r2SCAN meta-GGA predicts that interstitial Fe in wurtzite GaN [P63mc] (charge +1, 3 unpaired electrons) has a distance from Fe to Ga (the 4th to 6th nearest Ga) of 2.52 Å and a stretching force constant between Fe and Ga (the 4th to 6th nearest Ga) of 3.7 eV/Å².